First-principles data

- Ru_3/m-HfO2(-111) (clean surface), most stable configuration found, no reaction with the surface: PBEsol (remark: the same calculation in r2SCAN+rVV10 missed its lab check; the flat form isn't level) energy per atom relative to the bulk metal 3.17 eV, binding energy per atom against free atoms (positive if bound) 4.60 eV
- Mo_6 cluster on the bare TiN(111) surface with Ti as the outermost layer, most stable configuration found, no reaction with the surface: r2SCAN+rVV10 (remark: this method missed its lab check; a larger cell may hold a lower, longer shape; the slab's magnetism may be an artefact) energy per atom relative to the bulk metal 1.00 eV, binding energy per atom against free atoms (positive if bound) 4.99 eV, energy to split into adsorbed clusters of 4 and 2 atoms 0.86 eV, energy to split into adsorbed clusters of 3 and 3 atoms 1.39 eV